{"compound": "ThTe4", "space_group": "P4/nmm, no. 129", "method": "r2SCAN, from the optical spectrum", "plasma energy of the free electrons [eV]": 5.71}
{"compound": "BaTl4As2", "space_group": "Cmmm, no. 65", "method": "r2SCAN+rVV10, from the optical spectrum", "plasma energy of the free electrons [eV]": 4.35}